Calculated properties

At the LAK level, RuPtPd4Bi6 in R-3, #148 (remark: doubtful: it includes the strain energy of another functional's geometry) shows a ΔH_mix relative to PtPd2Bi3 (R-3c) and RuPd2Bi3 (R-3c) of 0.738 meV/atom.